We ran HISS on O vacancy near the amorphous HfO2/amorphous InGaZn4O7 interface (2.7 Å into the amorphous InGaZn4O7 from interface 1) (remark: one site in one model; one charge is only metastable; the glass itself may hold the carrier; includes a wider rearrangement of the stack; an unsure charge correction; a lower structure may be missing; the same calculation in HSE06 missed its lab check) and found that its +2/0 trap level above the valence band edge of amorphous InGaZn4O7 is 3.87 eV.